First-principles data

At the DFT-r2SCAN level, monoclinic InAl3N2As2 in Cm, monoclinic (at 3 GPa) shows a unit-cell edge length a of 12.62 angstrom, a unit-cell parameter b of 3.706 angstrom, a lattice parameter c of 6.221 angstrom, a calculated density of 4.696 g/cc, a mean nearest-neighbour distance of 2.052 angstrom and a shortest In–neighbor distance in the first coordination shell of 2.191 angstrom.
Experimentally, InGaZnO4 (amorphous) has a density of 5.9 g/cm³ (film, X-ray reflectivity). According to DFT-r2SCAN, rhombohedral indium gallium zinc oxide in R3m, rhombohedral has a unit-cell edge length a of 3.319 angstrom, a lattice parameter c of 25.81 angstrom, a calculated density of 6.351 g/cc, a mean nearest-neighbour distance of 1.986 angstrom, a shortest In–neighbor distance in the first coordination shell of 2.191 angstrom and a longest In–neighbour distance in the first coordination sphere of 2.197 angstrom.